Computed values

| Crystal | Case | Theory | Remark | Result |
|---|---|---|---|---|
| loss of H⁺ and H$_2$O from [Zn(CH$_2$N$_5$)(H$_2$O)$_5$]⁺ to give [Zn(CH$_2$N$_5$)(OH)(H$_2$O)$_3$] in water | ligand, in any protonation state: 5-aminotetrazolate | ωB97M-V/SMD//B3LYP-D4 with 12 explicit outer waters plus a DLPNO-CCSD(T) correction found without them | the same calculation in ωB97M-V/SMD missed its lab check; the method's mean absolute error on like measurements is 1.9 log units | dissociation constant (pKa, 25 °C) 5.6 |
| the aqueous equilibrium [WO2(C2H4O2)2(OH)2] ⇌ [WO2(C2H3O2)2(OH)(H2O)]⁻ + H⁺ | ligand, in any protonation state: acetate | ωB97M-V/SMD//B3LYP-D4 with 12 explicit outer waters | this method missed its lab check; the method's mean absolute error on like measurements is 1.6 log units | dissociation constant (pKa, 25 °C) -0.9; standard molar Gibbs energy of reaction at 25 °C -5.1 kJ mol⁻¹ |